First-principles data

Calculations on triclinic CH3N3O2S [P-1, No. 2] with r2SCAN+D3(BJ)-ATM yield a formation energy of -0.22 eV per atom.
With WC, we obtain for tetragonal TlLiNaPO4 [I-4, No. 82] a formation energy of -2.05 eV per atom.
With hybrid DFT (HSE06), we obtain for trigonal LuY3La2O9 [P3m1, No. 156] a formation energy of -3.63 eV per atom.
Calculations on CaLaAuZn [F-43m] with hybrid DFT (HSE06) (remark: doubtful: it includes the strain energy of another functional's geometry) yield a formation energy of -0.54 eV per atom.
Calculations on tetragonal PdPt4CdSb [P4/mmm, No. 123] with SCAN (remark: doubtful: it includes the strain energy of another functional's geometry) yield a formation energy of -0.34 eV per atom.
With PBE+U, we obtain for monoclinic NiNaRbO2 [C2/m, No. 12] a formation energy of -1.23 eV per atom.
Calculations on cubic SnNiLuLi [F-43m, No. 216] with LAK yield a formation energy of -0.52 eV per atom.
With DFT (PBEsol), we obtain for monoclinic Y3Te2Se2 [C2/m, No. 12] a formation energy of -1.69 eV per atom.